a substitutional fluorine impurity (F_O) in low-density (5.53 g cm⁻³) amorphous InGaZnO4 (at an O site originally bonded to Zn at 1.82 Å, Ga at 1.90 Å, In at 2.21 Å, In at 2.49 Å) was studied in HSE06 (relaxed in HSE06) (remark: a learned potential made the glass; not checked against measurements; one site in one model; includes a lasting rearrangement of the glass), where its (+/-) charge transition level below the CBM equals -0.38 eV.
a-InGaZnO (In:Ga:Zn = 1:1:2) with one O atom replaced by N (at an O site originally bonded to Zn at 1.97 Å, In at 2.12 Å, In at 2.17 Å, In at 2.30 Å) was studied in HISS (remark: a learned potential made the glass; not checked against measurements, and a related check on crystals missed; a single hole may be bound too weakly; one site in one model), where its donor ionization energy (+/0) equals 1.32 eV, its (0/-) charge transition level below the CBM equals 1.46 eV, its (+/0) charge transition level above the VBM equals 2.05 eV and its acceptor ionization energy (0/-) equals 1.91 eV.
Within DD-PBE0, the N-for-O substitution in amorphous In-Zn oxide with 2 In to every 1 Zn (at an O site originally bonded to In at 2.05 Å, In at 2.11 Å, In at 2.13 Å) (remark: a learned potential made the glass; not checked against measurements, and a related check on crystals missed; one site in one model) is found to have a (+/-) charge transition level below the CBM of 0.78 eV and a (+/-) charge transition level above the VBM of 1.84 eV.
substitutional hydrogen on an oxygen site, H_O, in amorphous indium gallium zinc oxide (In:Ga:Zn = 1:2:1) (mean over 7 sites with 1 In + 2 Ga around the site) was studied in HSE06 (remark: a learned potential made the glass; not checked against measurements; the RPA puts such levels lower in energy; some of its traps are shallow in r2SCAN, and may ionise in a larger cell), where its (+/-) charge transition level below the CBM equals -0.50 eV and its E_CBM − ε(+1/-1), with any energy-lowering hop made in each charge state equals -0.62 eV.